Task: estimate the RPBE//rev-vdW-DF2 result for CH* on Mo(111) (remark: the same calculation in rev-vdW-DF2 missed its lab check).
Answer: formation energy (against CH4(g) and H2(g)) 1.02 eV